Simulation summary

ordered Mg0.5Zn0.5InF3 (space group #225) by vdW-DF3-opt1 => formation energy -2.50 eV/atom